First-principles data

r²SCAN+rVV10 run on Sr2SbH (No. 129), at 600 K finished: phononic part of the thermal conductivity for heat flow along the crystallographic a axis = 2.0 W m⁻¹ K⁻¹, κL along b = 2.0 W m⁻¹ K⁻¹, c-axis phonon thermal conductivity kph = 1.4 W m⁻¹ K⁻¹
r²SCAN + spin-orbit coupling run on lead(II,IV) oxide (Pb3O4) (No. 55) finished: intrinsic thermopower at 600 K with a scattering rate proportional to the density of states = 427 μV K⁻¹, intrinsic thermopower at 900 K with a scattering rate proportional to the density of states = 277 μV K⁻¹
r²SCAN run on Ca5TaN5 (Pbcm), at 600 K finished: median mean free path Λ of thermal energy carriers = 14 nm, median speed of heat-carrying phonons = 3.1 km/s, median τ of heat-carrying phonons = 3.9 ps
r²SCAN run on NaNd2RuO6 (P21/c), at 600 K finished: phonon frequency below which 50% of the heat is carried for a grain size of 100 nm = 56 cm-1, phonon frequency below which 90% of the heat is carried for a grain size of 100 nm = 271 cm-1